Calculated properties

CuAgCrO4 (I-4)
functional: r²SCAN
heat of formation: -1.18 eV atom⁻¹